Calculated properties

Crystal & Space group & System & Theory & Remark & Result & experiment \\
\hline
AlInO$_{3}$ & P6$_{3}$mc & - & DFT-r2SCAN & - & magnetic moment 0.00 μB per atom & - \\
B2 CuPd (210) surface & - & - & DFT-r2SCAN & - & surface energy 1.84 J/m² & - \\
HO$_{2}$Tl & R3m & - & the RPA on parting layers (on PBEsol's orbitals, with r²SCAN+rVV10's spacing and relaxation) & - & RPA exfoliation energy 51.1 meV/Å² & - \\
Zn5Re2N8 & I-4m2 & elements: metals & DFT-r2SCAN & - & lowest E$_{f}$ (antisite pair) 4.92 eV & - \\
MgAu2HfO4 & P2/m & - & DFT-r2SCAN & - & ρ 10.11 g/cm³; E$_{compound}$ − E$_{competing}$ phases 76 meV per atom; cohesive energy 5.42 eV atom⁻¹ & - \\
Al$_{2}$As$_{2}$Ge$_{26}$Hf$_{12}$O$_{84}$ & P1 & - & DFT-r2SCAN & - & E$_{f}$ -2.34 eV atom⁻¹ & - \\
Cu$_{3}$Ir$_{4}$Sb$_{4}$Sc$_{3}$Sn$_{3}$Zr$_{4}$ (112) surface & C2 & - & DFT-r2SCAN & may be polar & surface energy 1.62 J/m² & - \\
Cd$_{11}$Hg$_{6}$S$_{12}$Se$_{6}$Sn & P1 & - & DD-r²SCANH with spin-orbit coupling & - & calculated E$_{gap}$ 1.27 eV & - \\
MgSeO$_{4}$·2H$_{2}$O & I$\bar{4}$3d & - & DFT-r2SCAN & - & E$_{f}$ -1.28 eV atom⁻¹ & - \\
Al$_{3}$Lu$_{2}$Os (11$\bar{2}$0) surface & R$\bar{3}$m & - & DFT-r2SCAN & - & WF 4.09 eV & - \\
La8Ge5Se & I-4 & neutral Se vacancy & DFT-r2SCAN & - & net moment change per monovacancy (ΔM$_{vac}$) 0.00 Bohr magnetons & - \\
HfNO$_{3}$P & P4$_{1}$ & - & DFT-HSE06 & - & calculated E$_{gap}$ 4.95 eV & - \\
FeSiW (112) surface & Pnma & - & DFT-r2SCAN & - & WF 4.66 eV & - \\
NiTe$_{3}$ (001) surface & P2/m & nonmagnetic calculation & r²SCAN+rVV10 & - & WF 4.74 eV & - \\
Bi$_{2}$Ni$_{3}$S$_{2}$ & I2$_{1}$3 & - & r²SCAN+rVV10 & - & ρ 8.72 g/cm³; E$_{compound}$ − E$_{competing}$ phases -21 meV per atom; cohesive energy 4.05 eV atom⁻¹; DOS(E$_{F}$) 0.24 per eV per atom & Bi2Ni3S2 (parkerite, Pmc21): density 8.4 g/cm³ \\
Al2SbAs & C2 & - & r²SCAN+rVV10 & - & ρ 4.04 g/cm³; E$_{compound}$ − E$_{competing}$ phases 21 meV per atom; cohesive energy 3.74 eV atom⁻¹ & - \\